r²SCAN predicts that orthorhombic TaWB2 (Amm2) has a volume-normalised absorption cross-section of a small spherical particle in water over 400–700 nm of 15 μm²/μm³ and a volume-normalised absorption cross-section of a small spherical particle in water over 700–1350 nm of 4.8 μm²/μm³.

r²SCAN predicts that trigonal Ba3LaSb2O9 (P-3m1) has a volume-normalised absorption cross-section of a small spherical particle in water over 400–700 nm of 3.2 μm²/μm³ and a volume-normalised absorption cross-section of a small spherical particle in water over 700–1350 nm of 4.9 μm²/μm³.

r²SCAN+rVV10 predicts that cubic BaPtAs (P2_13) has a volume-normalised absorption cross-section of a small spherical particle in water over 400–700 nm of 14 μm²/μm³ and a volume-normalised absorption cross-section of a small spherical particle in water over 700–1350 nm of 8.1 μm²/μm³.

r²SCAN gives Rh5Sn3 (Pbam) a volume-normalised absorption cross-section of a small spherical particle in water over 400–700 nm of 17 μm²/μm³ and a volume-normalised absorption cross-section of a small spherical particle in water over 700–1350 nm of 3.2 μm²/μm³.

r²SCAN predicts that orthorhombic Nb12ZnAl3 (Pmmm) has a volume-normalised absorption cross-section of a small spherical particle in water over 400–700 nm of 12 μm²/μm³ and a volume-normalised absorption cross-section of a small spherical particle in water over 700–1350 nm of 4.4 μm²/μm³.

r²SCAN gives trigonal NiAl2Si (P-3m1) a volume-normalised absorption cross-section of a small spherical particle in water over 400–700 nm of 15 μm²/μm³ and a volume-normalised absorption cross-section of a small spherical particle in water over 700–1350 nm of 5.8 μm²/μm³.

r²SCAN gives Cu2AuIn (Pmmn) a volume-normalised absorption cross-section of a small spherical particle in water over 400–700 nm of 22 μm²/μm³ and a volume-normalised absorption cross-section of a small spherical particle in water over 700–1350 nm of 1.7 μm²/μm³.

r²SCAN predicts that tetragonal CuGa2Se4 (I-42m) has a volume-normalised absorption cross-section of a small spherical particle in water over 400–700 nm of 3.7 μm²/μm³ and a volume-normalised absorption cross-section of a small spherical particle in water over 700–1350 nm of 15 μm²/μm³.

r²SCAN gives CaTaIr2 (P4/mmm) a volume-normalised absorption cross-section of a small spherical particle in water over 400–700 nm of 12 μm²/μm³ and a volume-normalised absorption cross-section of a small spherical particle in water over 700–1350 nm of 4.7 μm²/μm³.

r²SCAN gives monoclinic Mg2PtGe (P2_1/m) a volume-normalised absorption cross-section of a small spherical particle in water over 400–700 nm of 18 μm²/μm³ and a volume-normalised absorption cross-section of a small spherical particle in water over 700–1350 nm of 6.7 μm²/μm³.

r²SCAN+rVV10 gives rhombohedral La2PtS (R-3m) a volume-normalised absorption cross-section of a small spherical particle in water over 400–700 nm of 12 μm²/μm³ and a volume-normalised absorption cross-section of a small spherical particle in water over 700–1350 nm of 14 μm²/μm³.

r²SCAN gives CePtAl (Pnma) a volume-normalised absorption cross-section of a small spherical particle in water over 400–700 nm of 18 μm²/μm³ and a volume-normalised absorption cross-section of a small spherical particle in water over 700–1350 nm of 5.1 μm²/μm³.

r²SCAN predicts that HfTa2Sb (Cmcm) has a volume-normalised absorption cross-section of a small spherical particle in water over 400–700 nm of 13 μm²/μm³ and a volume-normalised absorption cross-section of a small spherical particle in water over 700–1350 nm of 4.9 μm²/μm³.

r²SCAN predicts that hexagonal MgIn2As2 (P6_3/mmc) has a volume-normalised absorption cross-section of a small spherical particle in water over 400–700 nm of 5.2 μm²/μm³ and a volume-normalised absorption cross-section of a small spherical particle in water over 700–1350 nm of 0.63 μm²/μm³.

r²SCAN gives tetragonal Ca5Ag4Au (P4/mmm) a volume-normalised absorption cross-section of a small spherical particle in water over 400–700 nm of 46 μm²/μm³ and a volume-normalised absorption cross-section of a small spherical particle in water over 700–1350 nm of 7.4 μm²/μm³.

r²SCAN gives Sr2Ir2In3 (C2/m) a volume-normalised absorption cross-section of a small spherical particle in water over 400–700 nm of 19 μm²/μm³ and a volume-normalised absorption cross-section of a small spherical particle in water over 700–1350 nm of 6.3 μm²/μm³.

r²SCAN gives hexagonal Sc2VFe3 (P6_3/mmc) a volume-normalised absorption cross-section of a small spherical particle in water over 400–700 nm of 13 μm²/μm³ and a volume-normalised absorption cross-section of a small spherical particle in water over 700–1350 nm of 4.7 μm²/μm³.

r²SCAN gives orthorhombic Hf3Rh2PdGaAl2 (Amm2) a volume-normalised absorption cross-section of a small spherical particle in water over 400–700 nm of 12 μm²/μm³ and a volume-normalised absorption cross-section of a small spherical particle in water over 700–1350 nm of 4.4 μm²/μm³.

r²SCAN predicts that SrCa (Pmma) has a volume-normalised absorption cross-section of a small spherical particle in water over 400–700 nm of 59 μm²/μm³ and a volume-normalised absorption cross-section of a small spherical particle in water over 700–1350 nm of 8.3 μm²/μm³.

r²SCAN gives monoclinic HfPd2Au6 (C2/m) a volume-normalised absorption cross-section of a small spherical particle in water over 400–700 nm of 15 μm²/μm³ and a volume-normalised absorption cross-section of a small spherical particle in water over 700–1350 nm of 5.3 μm²/μm³.

r²SCAN predicts that tetragonal Pd3CuZn4 (P4/mmm) has a volume-normalised absorption cross-section of a small spherical particle in water over 400–700 nm of 28 μm²/μm³ and a volume-normalised absorption cross-section of a small spherical particle in water over 700–1350 nm of 3.0 μm²/μm³.

r²SCAN gives tetragonal HgTl2Pb2 (I4/mmm) a volume-normalised absorption cross-section of a small spherical particle in water over 400–700 nm of 11 μm²/μm³ and a volume-normalised absorption cross-section of a small spherical particle in water over 700–1350 nm of 3.0 μm²/μm³.

r²SCAN predicts that tetragonal CaMo2Ge2C (P4/mmm) has a volume-normalised absorption cross-section of a small spherical particle in water over 400–700 nm of 13 μm²/μm³ and a volume-normalised absorption cross-section of a small spherical particle in water over 700–1350 nm of 4.1 μm²/μm³.

r²SCAN gives monoclinic ZnInGa4 (C2/m) a volume-normalised absorption cross-section of a small spherical particle in water over 400–700 nm of 4.6 μm²/μm³ and a volume-normalised absorption cross-section of a small spherical particle in water over 700–1350 nm of 1.3 μm²/μm³.

r²SCAN predicts that cubic NbCrRuZn (F-43m) has a volume-normalised absorption cross-section of a small spherical particle in water over 400–700 nm of 7.1 μm²/μm³ and a volume-normalised absorption cross-section of a small spherical particle in water over 700–1350 nm of 2.1 μm²/μm³.

r²SCAN gives cubic MoMnFe4 (F-43m) a volume-normalised absorption cross-section of a small spherical particle in water over 400–700 nm of 10 μm²/μm³ and a volume-normalised absorption cross-section of a small spherical particle in water over 700–1350 nm of 3.3 μm²/μm³.

r²SCAN predicts that orthorhombic LaPtGa2 (Cmcm) has a volume-normalised absorption cross-section of a small spherical particle in water over 400–700 nm of 18 μm²/μm³ and a volume-normalised absorption cross-section of a small spherical particle in water over 700–1350 nm of 6.4 μm²/μm³.

r²SCAN predicts that ScZrGe4 (Amm2) has a volume-normalised absorption cross-section of a small spherical particle in water over 400–700 nm of 12 μm²/μm³ and a volume-normalised absorption cross-section of a small spherical particle in water over 700–1350 nm of 3.8 μm²/μm³.

r²SCAN gives monoclinic SrY5S6 (C2/m) a volume-normalised absorption cross-section of a small spherical particle in water over 400–700 nm of 60 μm²/μm³ and a volume-normalised absorption cross-section of a small spherical particle in water over 700–1350 nm of 3.4 μm²/μm³.

r²SCAN predicts that Y3Ni2Zn9 (Immm) has a volume-normalised absorption cross-section of a small spherical particle in water over 400–700 nm of 22 μm²/μm³ and a volume-normalised absorption cross-section of a small spherical particle in water over 700–1350 nm of 4.4 μm²/μm³.

r²SCAN predicts that monoclinic Mg8NiAg2 (C2/m) has a volume-normalised absorption cross-section of a small spherical particle in water over 400–700 nm of 11 μm²/μm³ and a volume-normalised absorption cross-section of a small spherical particle in water over 700–1350 nm of 3.7 μm²/μm³.

r²SCAN predicts that tetragonal LaAgIn2 (I4/mmm) has a volume-normalised absorption cross-section of a small spherical particle in water over 400–700 nm of 21 μm²/μm³ and a volume-normalised absorption cross-section of a small spherical particle in water over 700–1350 nm of 3.7 μm²/μm³.